DFT results

crystal; symmetry; theory; E_f [eV/atom]
Ba2 O5 Te2; Pm; DFT (r2SCAN); -2.02